r2SCAN+D3(BJ) run on TaMoTe4 in Pmn21, sheet, 1 layer finished: cleavage energy = 0.49 J/m2
vdW-DF-C09 run on tetragonal Zr2Ta2Rh in I4/mmm, No. 139 (remark: doubtful: it includes the strain energy of another functional's geometry) finished: energy of formation = -0.33 eV/atom
DFT-PBEsol run on monoclinic La3Cu2Zn7 in C2/m, No. 12, (100)-oriented surface, 8.8 Å film finished: density of states within about 0.2 eV of the Fermi level = 0.749 states/eV per atom
HISS+SOC run on orthorhombic Cs2HgClBr3 in Immm, No. 71, (100)-oriented surface, 8.2 Å film finished: electron affinity = 3.39 eV
hybrid DFT (HSE06) run on Nb2CoAl3, (10-10) film, about 13 Å thick (on the ordered crystal's own axes), with Ti for the outermost Al finished: calculated band gap = 0.00 eV
hybrid DFT (HSE06) run on tetragonal CeSF in P4/nmm, No. 129 (remark: doubtful: the run may have ended in a false, metastable or unconverged electronic or spin state) finished: density of states within about 0.4 eV of the Fermi level = 0.734 states/eV per atom, spin polarisation near the Fermi level = 98.64 %, largest spin moment on one atom = 0.900 μB
DFT (r2SCAN) run on triclinic Zn5SSe3Te in P1, No. 1, neutral selenium-site vacancy (site 3 of 3), 30-atom cell finished: mean outward shift of the defect site's first shell of neighbours = -0.065 Å, largest shift of a host atom = 0.754 Å
HSE06+D3(BJ) run on trigonal ordered GaTe0.5Se0.5 in P3m1, No. 156, neutral selenium-site vacancy (site 3 of 3), 36-atom cell, from the pure elements (remark: doubtful: it includes the strain energy of another functional's geometry) finished: defect formation energy = 3.89 eV
hybrid DFT (HSE06) run on monoclinic Ba3Sc2Bi4 in C2/m, No. 12 finished: calculated smallest direct gap = 0.985 eV
DFT (LDA) run on Ti2SiGe3 in C222, neutral Si vacancy, 36-atom cell, from the pure elements (remark: doubtful: it includes the strain energy of another functional's geometry) finished: defect formation energy = 2.29 eV
PET-MAD-S 1.6 (machine-learned potential) run on monoclinic MgLaCu2Ga2 in C2/m, No. 12, neutral antisite lanthanum on the copper sublattice, 24-atom cell, from the pure elements finished: defect formation energy = 1.42 eV
DFT (r2SCAN) run on monoclinic Al27Cu2Ni16 in C2/m, No. 12, close pair finished: shortest distance between the two Cu atoms = 2.707 Å
hybrid DFT (HSE06) run on tetragonal ordered Ge0.625Si0.375 in P-4m2, No. 115 finished: calculated widest gap near the Fermi level = 0.990 eV, calculated gap between filled and empty levels = 0.990 eV
GAM run on tetragonal AgZnPS4 in I-4, No. 82, (100)-oriented surface, 11.3 Å film finished: ionization energy = 6.18 eV
DFT (r2SCAN) run on Ti3AuAl2 in P4/mmm finished: density of states within about 0.2 eV of the Fermi level = 0.874 states/eV per atom
DFT-PBEsol run on orthorhombic LiCa4Sc3 in Cmmm, No. 65 finished: bulk modulus = 26 GPa
HISS run on cubic In3Sn in Pm-3m, No. 221, (111)-oriented surface, 5.4 Å film (remark: doubtful) finished: density of states within about 0.2 eV of the Fermi level = 0.333 states/eV per atom
r2SCAN+rVV10 run on tetragonal Ni3Si in I4/mmm, No. 139, (100)-oriented surface, 5.2 Å film finished: surface energy = 2.69 J/m2
hybrid DFT (HSE06) run on FePd3 in I4/mmm, neutral Fe-on-Pd antisite (site 3 of 3), 32-atom cell, Pd-rich (remark: doubtful: it includes the strain energy of another functional's geometry) finished: defect formation energy = 0.97 eV
r2SCAN+rVV10 run on monoclinic CoC4N2H8O4 in C2/m, No. 12, sheet, 1 layer finished: ionization energy = 4.81 eV
SCAN+rVV10 run on rhombohedral ordered Mn3Si0.5Ge1.5 in R3m, No. 160 (remark: doubtful: it includes the strain energy of another functional's geometry) finished: energy of formation = -0.12 eV/atom
DFT (r2SCAN) run on tetragonal ordered GaP0.25As0.75 in P-4m2, No. 115, germanium substitutional on phosphorus, 1 in 4 finished: lattice constant a = 3.969 Å, lattice constant c = 11.31 Å, mean distance from the doped site to its 4 nearest neighbours = 2.425 Å, change in volume per atom = 0.818 %
B1WC run on orthorhombic PtCuPS2 in Cmc21, No. 36, neutral argon interstitial defect, 30-atom cell (remark: doubtful) finished: calculated widest gap near the Fermi level = 0.939 eV, calculated gap between filled and empty levels = 0.939 eV
DFT (r2SCAN) run on tetragonal ZrTiPd in I4mm, No. 107, hafnium substitutional on titanium, 1 in 9 finished: density of states within about 0.4 eV of the Fermi level = 0.741 states/eV per atom